DFT results

amorphous SiO2 with 4.1 OH per nm², band of the C-H stretch of CH bonded to two C and Ru (5 modes per cell) at the reacting site before the step O-H* + O-Ru(C5H5)* → (O)2Ru* + CpH (earlier: RuCp2 binds at O-H and loses Cp as CpH), 1.5 nm² cell
functional: DFT-PBEsol
remark: such values missed their lab check in r2SCAN+rVV10; one small patch, and a learned potential made the glass
intensity-weighted centroid of the harmonic frequencies: 3136 cm-1